Simulation summary

1. Ge dangling bond backed by two Si and one Ge near the interface of SiO2 on relaxed Si0.25Ge0.75(001), at a depth of 1.4 Å in the Si0.25Ge0.75 from interface 1: DFT-r2SCAN (remark: one site in one model; the same calculation in HSE06 failed its lab check on Si and SiC) Fermi level position above the Si0.25Ge0.75 VBM where the stable charge state changes between 0 and -1 0.29 eV